Relaxed structures from a DFT study of these cases, among others:
- the reaction AlI2* + F* + HI(g) → AlI3* + HF(g) at a top Al atom (originally bonded to 5 F) on α-AlF3(11-20)
- the reaction AlI3* → Al vacancy + AlI3(g) at a top Al atom (originally bonded to 5 F) on α-AlF3(11-20)
- the reaction Al* + 3 F* → Al vacancy + AlF3(g) at a top Al atom (originally bonded to 5 F) on α-AlF3(11-20)
- the reaction Al* + 3 F* + 3 HI(g) → Al vacancy + AlI3(g) + 3 HF(g) at a top Al atom (originally bonded to 5 F) on α-AlF3(11-20)
- the vacancy left by removing a top Al atom (originally bonded to 5 F) and 3 F on α-AlF3(11-20)
- the etch reaction AlF3(s) + 3 HI(g) → AlI3(g) + 3 HF(g) of bulk AlF3 (R-3c)
- gaseous AlI3
- the reaction AlI2* + F* + SiI4(g) → AlI3* + SiFI3(g) at a top Al atom (originally bonded to 5 F) on α-AlF3(11-20)

They can include metastable forms and reference structures, such as a clean host or a free molecule. Learned potentials proposed many of the starting structures, and made any amorphous part.

A slab (Al32F93I3), relaxed in r2SCAN+rVV10 with the first 20 atoms held:
128
Lattice="11.8504 0 0 4.3882 11.694 0 0 0 30" pbc="T T F"
F 0.965 1.328 6.005
F 8.915 1.521 6.021
F 5.028 4.251 6.005
F 12.96 4.435 6.013
F 9.062 7.156 6.022
F 5.164 7.356 6.008
F 13.143 10.1 6.006
F 9.213 10.267 6
F 6.961 2.878 6.901
F 11.018 5.801 6.902
F 15.077 8.724 6.902
F 7.287 11.648 6.902
Al 1.901 1.391 7.354
Al 7.961 1.445 7.357
Al 5.964 4.315 7.354
Al 12.016 4.366 7.356
Al 10.017 7.234 7.358
Al 4.225 7.288 7.354
Al 8.283 10.21 7.353
Al 14.081 10.161 7.354
F 12.879 2.873 7.976
F 5.09 5.801 7.965
F 9.158 8.727 7.972
F 13.219 11.648 7.977
F 6.506 0.772 8.136
F 3.376 2.096 8.104
F 10.558 3.699 8.144
F 11.474 7.9 8.146
F 15.555 10.842 8.117
F 7.41 4.989 8.181
F 2.777 6.629 8.188
F 6.83 9.525 8.184
F 12.611 5.257 8.746
F 13.486 9.252 8.736
F 8.886 11.128 8.719
F 1.334 0.496 8.764
F 8.552 2.341 8.75
F 5.41 3.431 8.763
F 9.419 6.363 8.772
F 4.782 8.169 8.776
F 10.87 1.421 9.224
F 3.097 4.366 9.236
F 11.181 10.183 9.223
F 7.082 7.241 9.29
Al 3.988 2.877 9.644
Al 9.971 2.911 9.665
Al 8.017 5.783 9.719
Al 14.009 5.817 9.699
Al 6.177 8.712 9.715
Al 12.061 8.692 9.66
Al 16.14 11.626 9.651
Al 10.303 11.68 9.664
F 4.931 1.427 10.112
F 8.995 4.345 10.136
F 13.028 7.254 10.134
F 5.239 10.18 10.14
F 2.56 2.26 10.506
F 14.751 10.952 10.549
F 7.295 0.612 10.616
F 11.341 3.524 10.635
F 7.569 9.295 10.642
F 6.63 5.188 10.685
F 3.5 6.398 10.733
F 10.696 8.083 10.653
F 0.521 0.79 11.148
F 9.365 2.053 11.112
F 13.346 4.938 11.122
F 12.713 9.554 11.091
F 9.588 10.805 11.057
F 4.607 3.693 11.157
F 8.668 6.628 11.194
F 5.495 7.893 11.223
F 7.226 11.602 11.457
F 7.03 2.937 11.618
F 10.967 5.777 11.737
F 14.986 8.639 11.739
Al 2.023 1.415 11.958
Al 8.216 10.214 12.029
Al 14.076 10.156 12.021
Al 7.987 1.49 12.091
Al 5.992 4.297 12.133
Al 11.977 4.329 12.13
Al 4.11 7.211 12.23
Al 10.069 7.281 12.151
F 8.934 0.013 12.455
F 1.117 2.847 12.483
F 9.071 8.736 12.524
F 5.078 5.761 12.602
F 3.519 1.831 12.861
F 15.59 10.731 12.893
F 6.564 0.983 13.007
F 11.137 10.303 12.97
F 6.779 9.72 13.094
F 10.721 3.591 13.176
F 7.34 4.89 13.172
F 11.405 7.912 13.177
F 2.839 6.579 13.345
F 8.792 11.143 13.428
F 1.498 0.573 13.495
F 8.684 2.272 13.543
F 12.643 5.279 13.482
F 5.41 3.389 13.606
F 13.466 9.481 13.554
F 9.436 6.526 13.662
F 4.756 8.143 13.687
F 7.084 7.274 13.846
F 2.987 4.008 13.857
Al 10.384 11.463 14.206
Al 4.489 11.586 14.158
Al 11.82 9.31 14.313
F 10.938 1.192 14.403
Al 4.037 2.58 14.404
Al 6.241 8.712 14.431
Al 8.049 5.83 14.486
Al 9.951 2.912 14.728
Al 2.148 5.401 14.655
F 9.07 4.443 14.902
F 5.234 1.199 14.972
F 10.17 9.754 15.011
F 5.053 10.274 15.044
F 11.986 11.155 14.972
F 2.957 2.014 15.518
F 7.016 8.939 15.848
F 7.457 6.044 16.001
F 9.338 2.148 16.069
I 12.77 7.702 16.106
I 12.188 3.796 16.16
I 4.153 5.409 16.307

A slab (Al32F93I3), relaxed in r2SCAN+rVV10 with the first 20 atoms held:
128
Lattice="11.8504 0 0 4.3882 11.694 0 0 0 30" pbc="T T F"
F 0.965 1.328 6.005
F 8.915 1.521 6.021
F 5.028 4.251 6.005
F 12.96 4.435 6.013
F 9.062 7.156 6.022
F 5.164 7.356 6.008
F 13.143 10.1 6.006
F 9.213 10.267 6
F 6.961 2.878 6.901
F 11.018 5.801 6.902
F 15.077 8.724 6.902
F 7.287 11.648 6.902
Al 1.901 1.391 7.354
Al 7.961 1.445 7.357
Al 5.964 4.315 7.354
Al 12.016 4.366 7.356
Al 10.017 7.234 7.358
Al 4.225 7.288 7.354
Al 8.283 10.21 7.353
Al 14.081 10.161 7.354
F 12.881 2.877 7.977
F 5.094 5.803 7.968
F 9.155 8.724 7.972
F 13.211 11.646 7.973
F 6.498 0.773 8.137
F 3.365 2.073 8.116
F 10.553 3.688 8.122
F 7.423 4.998 8.139
F 11.492 7.932 8.112
F 2.779 6.626 8.185
F 6.834 9.533 8.188
F 15.535 10.825 8.167
F 8.546 2.339 8.748
F 12.6 5.266 8.747
F 8.879 11.11 8.742
F 1.315 0.494 8.758
F 5.37 3.427 8.752
F 9.434 6.354 8.765
F 4.797 8.169 8.772
F 13.519 9.267 8.753
F 10.859 1.402 9.225
F 3.06 4.345 9.22
F 11.193 10.205 9.237
F 7.102 7.256 9.278
Al 3.937 2.85 9.648
Al 9.978 2.904 9.642
Al 12.102 8.724 9.647
Al 8.015 5.777 9.676
Al 14.011 5.819 9.695
Al 6.192 8.724 9.717
Al 16.138 11.622 9.697
Al 10.289 11.682 9.673
F 4.93 1.43 10.114
F 8.987 4.337 10.116
F 13.035 7.266 10.129
F 5.253 10.179 10.148
F 10.68 8.112 10.518
F 7.302 0.599 10.596
F 2.565 2.182 10.583
F 11.348 3.504 10.605
F 6.595 5.179 10.586
F 3.497 6.432 10.73
F 7.582 9.304 10.666
F 14.781 10.959 10.667
F 9.375 2.055 11.094
F 4.533 3.715 11.118
F 13.379 4.919 11.11
F 12.735 9.567 11.127
F 9.577 10.854 11.13
F 0.528 0.779 11.167
F 8.674 6.611 11.162
F 5.502 7.904 11.218
F 6.963 2.908 11.474
F 11.032 5.793 11.509
F 7.177 11.519 11.682
F 14.999 8.668 11.888
Al 7.975 1.525 12.027
Al 5.949 4.269 12.015
Al 10.17 7.272 11.987
Al 1.961 1.384 12.096
Al 11.967 4.35 12.079
Al 8.243 10.153 12.107
Al 4.14 7.218 12.236
Al 14.067 10.195 12.156
F 9.193 8.685 12.447
F 8.844 0.049 12.504
F 12.88 2.866 12.5
F 5.138 5.761 12.548
F 3.486 1.833 12.938
F 7.427 4.854 12.934
F 6.553 1.011 12.968
F 11.562 7.844 12.95
F 10.567 3.86 13.122
F 7.003 9.389 13.205
F 11.041 10.288 13.156
F 15.447 10.771 13.159
F 2.89 6.544 13.34
F 8.569 2.446 13.439
F 12.599 5.344 13.419
F 5.403 3.409 13.494
F 9.606 6.425 13.49
F 1.355 0.619 13.604
F 8.789 11.033 13.611
F 4.876 7.985 13.73
F 13.32 9.539 13.651
F 2.91 4.045 13.759
F 10.895 1.471 13.901
Al 8.213 5.737 14.15
Al 10.348 11.619 14.191
F 7.16 7.034 14.335
Al 11.698 9.065 14.325
Al 11.795 0.01 14.476
Al 4.004 2.711 14.457
Al 9.977 2.86 14.589
Al 2.105 5.413 14.605
Al 6.189 8.731 14.617
F 5.322 10.232 14.841
F 5.235 1.337 14.958
F 10.191 8.688 14.986
F 8.861 4.528 15.099
F 11.418 10.909 15.336
F 2.888 2.018 15.473
F 9.238 2.143 15.885
F 11.196 0.066 16
I 12.11 3.788 16.076
I 13.12 7.578 16.064
I 4.314 4.979 16.216
F 6.706 8.579 16.165

A slab (Al32F93I3), relaxed in r2SCAN+rVV10 with the first 20 atoms held:
128
Lattice="11.8504 0 0 4.3882 11.694 0 0 0 30" pbc="T T F"
F 0.965 1.328 6.005
F 8.915 1.521 6.021
F 5.028 4.251 6.005
F 12.96 4.435 6.013
F 9.062 7.156 6.022
F 5.164 7.356 6.008
F 13.143 10.1 6.006
F 9.213 10.267 6
F 6.961 2.878 6.901
F 11.018 5.801 6.902
F 15.077 8.724 6.902
F 7.287 11.648 6.902
Al 1.901 1.391 7.354
Al 7.961 1.445 7.357
Al 5.964 4.315 7.354
Al 12.016 4.366 7.356
Al 10.017 7.234 7.358
Al 4.225 7.288 7.354
Al 8.283 10.21 7.353
Al 14.081 10.161 7.354
F 12.877 2.876 7.973
F 5.094 5.801 7.968
F 9.157 8.726 7.973
F 13.211 11.648 7.977
F 6.488 0.761 8.116
F 3.36 2.081 8.128
F 10.543 3.684 8.114
F 11.486 7.911 8.121
F 15.554 10.84 8.113
F 7.419 4.987 8.168
F 2.774 6.615 8.183
F 6.829 9.531 8.15
F 5.362 3.429 8.748
F 13.492 9.261 8.741
F 1.327 0.495 8.753
F 8.531 2.339 8.758
F 12.591 5.25 8.777
F 9.443 6.348 8.766
F 4.82 8.173 8.761
F 8.857 11.105 8.757
F 10.858 1.412 9.206
F 11.16 10.182 9.206
F 3.031 4.339 9.277
F 7.134 7.263 9.259
Al 9.965 2.894 9.648
Al 12.064 8.703 9.644
Al 3.95 2.857 9.671
Al 8.032 5.783 9.696
Al 13.999 5.822 9.713
Al 6.237 8.746 9.684
Al 16.142 11.625 9.652
Al 10.284 11.674 9.65
F 4.93 1.419 10.115
F 9.011 4.34 10.133
F 13.034 7.268 10.132
F 5.261 10.186 10.126
F 11.388 3.514 10.536
F 14.725 10.988 10.528
F 7.296 0.606 10.558
F 2.55 2.217 10.573
F 6.639 5.183 10.636
F 10.685 8.068 10.584
F 7.64 9.351 10.619
F 3.535 6.418 10.668
F 0.523 0.779 11.134
F 9.342 2.033 11.116
F 4.603 3.712 11.127
F 12.68 9.575 11.091
F 9.674 10.843 11.147
F 13.348 5.013 11.242
F 8.682 6.63 11.172
F 5.589 7.907 11.164
F 7.012 2.914 11.59
F 15.045 8.687 11.598
F 7.281 11.617 11.6
F 11.024 5.782 11.674
Al 7.921 1.437 12.031
Al 14.097 10.164 12.002
Al 1.946 1.379 12.068
Al 5.993 4.315 12.089
Al 11.922 4.291 12.066
Al 4.194 7.292 12.105
Al 10.102 7.268 12.093
Al 8.284 10.217 12.082
F 12.897 2.875 12.494
F 5.091 5.805 12.529
F 9.223 8.761 12.517
F 13.216 11.654 12.451
F 10.449 3.639 12.848
F 3.398 1.948 12.926
F 15.541 10.729 12.892
F 6.481 0.902 12.966
F 11.567 7.83 12.994
F 7.343 4.92 13.107
F 6.915 9.614 13.056
F 2.854 6.732 13.199
F 5.4 3.417 13.51
F 13.472 9.376 13.468
F 1.343 0.568 13.559
F 8.478 2.149 13.592
F 9.475 6.504 13.587
F 4.815 8.121 13.597
F 8.857 11.04 13.611
F 3.132 4.357 13.705
F 10.939 1.444 13.762
F 11.215 10.289 13.765
F 7.1 7.252 13.892
Al 16.092 11.595 14.322
Al 5.904 0.045 14.396
Al 3.912 2.842 14.397
Al 9.912 2.809 14.377
Al 8.091 5.829 14.445
Al 6.245 8.763 14.446
Al 12.023 8.842 14.406
F 9.039 4.325 14.741
Al 2.754 5.812 14.734
I 12.168 5.07 14.837
F 5.27 10.229 14.832
F 4.939 1.46 14.92
F 2.617 2.472 15.378
F 10.796 8.408 15.432
F 14.993 11.385 15.532
F 11.145 11.647 15.804
F 10.288 2.51 15.948
F 6.96 8.757 15.92
F 7.706 5.991 16.03
I 13.994 8.073 16.147
I 4.621 5.038 16.295

A slab (Al32F93I3), relaxed in r2SCAN+rVV10 with the first 20 atoms held:
128
Lattice="11.8504 0 0 4.3882 11.694 0 0 0 30" pbc="T T F"
F 0.965 1.328 6.005
F 8.915 1.521 6.021
F 5.028 4.251 6.005
F 12.96 4.435 6.013
F 9.062 7.156 6.022
F 5.164 7.356 6.008
F 13.143 10.1 6.006
F 9.213 10.267 6
F 6.961 2.878 6.901
F 11.018 5.801 6.902
F 15.077 8.724 6.902
F 7.287 11.648 6.902
Al 1.901 1.391 7.354
Al 7.961 1.445 7.357
Al 5.964 4.315 7.354
Al 12.016 4.366 7.356
Al 10.017 7.234 7.358
Al 4.225 7.288 7.354
Al 8.283 10.21 7.353
Al 14.081 10.161 7.354
F 12.879 2.875 7.976
F 5.093 5.803 7.966
F 9.16 8.728 7.972
F 13.217 11.648 7.977
F 6.498 0.763 8.113
F 3.36 2.08 8.131
F 10.551 3.692 8.129
F 15.549 10.832 8.149
F 7.412 4.983 8.178
F 2.78 6.628 8.187
F 11.47 7.897 8.171
F 6.824 9.518 8.16
F 12.61 5.262 8.743
F 13.494 9.25 8.733
F 8.881 11.123 8.723
F 1.339 0.499 8.767
F 8.54 2.34 8.751
F 5.379 3.429 8.756
F 9.422 6.357 8.77
F 4.787 8.169 8.778
F 10.87 1.412 9.216
F 3.083 4.357 9.24
F 11.191 10.182 9.229
F 7.094 7.243 9.277
Al 9.968 2.9 9.65
Al 10.302 11.679 9.642
Al 3.958 2.858 9.661
Al 8.017 5.78 9.711
Al 14.015 5.821 9.692
Al 6.192 8.714 9.709
Al 12.087 8.705 9.678
Al 16.161 11.634 9.676
F 4.938 1.425 10.106
F 8.998 4.34 10.135
F 13.038 7.255 10.139
F 5.267 10.184 10.152
F 7.312 0.59 10.571
F 2.565 2.257 10.603
F 11.355 3.515 10.592
F 7.612 9.34 10.578
F 14.8 10.974 10.611
F 6.621 5.18 10.664
F 10.724 8.125 10.685
F 3.489 6.409 10.752
F 9.366 2.041 11.1
F 13.353 4.937 11.108
F 12.795 9.553 11.099
F 9.607 10.833 11.064
F 0.529 0.814 11.16
F 4.582 3.687 11.151
F 8.667 6.635 11.18
F 5.53 7.861 11.212
F 6.988 2.888 11.527
F 10.992 5.825 11.642
F 7.265 11.673 11.562
F 15.069 8.668 11.782
Al 7.962 1.463 12.035
Al 8.233 10.227 12.005
Al 1.951 1.423 12.088
Al 5.985 4.253 12.089
Al 11.947 4.354 12.061
Al 10.067 7.281 12.137
Al 14.147 10.184 12.083
Al 4.143 7.206 12.241
F 12.947 2.928 12.54
F 9.112 8.747 12.508
F 13.273 11.691 12.466
F 5.036 5.692 12.595
F 6.836 9.642 12.949
F 11.156 10.238 12.931
F 6.533 0.926 12.967
F 3.409 2.002 13.029
F 10.621 3.76 13.073
F 7.336 4.826 13.106
F 15.506 10.779 13.095
F 11.419 7.844 13.242
F 12.617 5.34 13.41
F 2.795 6.603 13.386
F 8.565 2.317 13.472
F 5.428 3.256 13.542
F 13.475 9.389 13.547
F 8.819 11.131 13.459
F 1.392 0.589 13.58
F 9.442 6.489 13.628
F 7.109 7.231 13.747
F 4.812 8.026 13.706
F 10.967 1.475 13.97
Al 10.44 11.379 14.166
Al 11.862 9.275 14.273
Al 8.018 5.793 14.415
Al 6.313 8.745 14.365
Al 9.924 2.867 14.548
Al 16.216 11.652 14.469
Al 4.226 2.386 14.565
Al 13.689 5.709 14.743
F 5.335 10.162 14.832
F 9.063 4.429 14.867
F 12.04 11.086 14.926
F 10.242 9.677 15.003
F 5.383 1.095 15.069
F 3.008 1.858 15.55
F 7.286 8.803 15.693
I 4.103 4.887 15.81
F 7.235 5.863 15.864
F 9.418 2.162 15.958
F 15.57 11.633 15.978
I 12.206 3.914 16.097
I 12.933 7.798 16.205
